Calculated properties

At the DFT-r2SCAN level, layered perovskite TiYNaO4 in Pbcm shows an electron effective mass for density of states calculations of 2.2 m0, an effective density of states in the conduction band at 300 K of 8e+19 per cm³, an energy difference between the first and second conduction bands of 0.01 eV, a valence-band hole effective mass of 1.6 m0, a valence band DOS mass of 2.5 m0 and an effective density of states in the valence band at 300 K of 1e+20 per cm³.
According to r2SCAN+rVV10, C14H14N4O4 in P-1 has an electron effective mass for density of states calculations of 6.3 m0, an effective density of states in the conduction band at 300 K of 3.9e+20 per cm³, an energy difference between the first and second conduction bands of 2.01 eV, a valence band DOS mass of 23 m0, an effective density of states in the valence band at 300 K of 2.7e+21 per cm³ and a splitting of the top two valence bands of 0.23 eV.
At the DFT-r2SCAN level, Y2DyK3O6 in C2/m shows an electron effective mass for density of states calculations of 1.5 m0, an effective density of states in the conduction band at 300 K of 4.8e+19 per cm³, an energy difference between the first and second conduction bands of 0.69 eV, a valence-band hole effective mass of 2.3 m0, a valence band DOS mass of 4.8 m0 and an effective density of states in the valence band at 300 K of 2.6e+20 per cm³.
At the r2SCAN+rVV10 level, InNa2RbBr4 in P2/m shows an electron effective mass for density of states calculations of 1.1 m0, an effective density of states in the conduction band at 300 K of 2.9e+19 per cm³, an energy difference between the first and second conduction bands of 0.70 eV, a valence-band hole effective mass of 1.3 m0, a valence band DOS mass of 2.8 m0 and an effective density of states in the valence band at 300 K of 1.2e+20 per cm³.